Simulation summary

Formula & Space group & Case & Functional & Result \\
\hline
Co₁₁Ho₃B₄ & P6/mmm & - & r2SCAN meta-GGA & mean atomic volume 12 Å^3/atom \\
RhCo₂Si & Cmcm & - & r2SCAN meta-GGA & formation energy from the elements -0.3 eV/atom \\
SrNaSb & F4̄3m & - & r2SCAN meta-GGA & magnetic moment 0.0 μ_B/atom \\
magnesium dimolybdate & R3̄ & - & r2SCAN meta-GGA & shear modulus 17 GPa; Young's modulus E 37 GPa \\
TaTiTbN₄ & Pbca & - & r²SCAN+rVV10 & mass per unit volume 9.23 g/cm3; E_hull (compound itself excluded from the hull) -4 meV atom⁻¹ \\
V2Mn2C & P4/nmm & double counting: fixed, bands: pbesol, kelvin: 600 & PBEsol+DMFT at 600 K with a fixed double counting & smaller of the magnetic-ion shares of the valence and conduction band edge states in DMFT, taken as 0 when no gap exists or a wide band sets it 0.00 % \\
Cr₂AlCoN₄ & R3̄m & - & r2SCAN meta-GGA & largest atomic magnetic moment 2.33 Bohr magnetons; saturation magnetisation μ_0M_s 0.00 T; E(lowest non-FM order) − E(FM) -134 meV per magnetic atom \\
CaScCH & P6₃mc & - & r2SCAN meta-GGA & formation energy from the elements -0.5 eV/atom \\
manganese trifluoride & P2₁2₁2₁ & - & r²SCAN+U+rVV10 & shear modulus 25 GPa; Young's modulus E 60 GPa \\
GeTeSe & Pmmn & - & r²SCAN+rVV10 & formation energy from the elements -0.1 eV/atom \\
mercurous oxide & Cmcm & - & r²SCAN+rVV10 & magnetic moment 0.0 μ_B/atom \\
Zr₂GeN₄ & I4̄2d & - & r2SCAN meta-GGA & formation energy from the elements -1.1 eV/atom \\